DFT results

- interstitial H near the interfaces of the HfO₂/SiO₂ stack on Si(110), 1.8 Å into the amorphous SiO2 from interface 1, the upper (110) face of Si against SiO2, bonded to 1 O at charge +1, bonded to 1 Hf + 1 Si at charge -1: r2SCAN (remark: one site in one model; one charge is only metastable; the H stays a proton, with its electrons on the stack's own atoms; its depth differs with its charge; the same calculation in HSE06 missed its lab check) transition level above valence band of Si (0/-1) -0.19 eV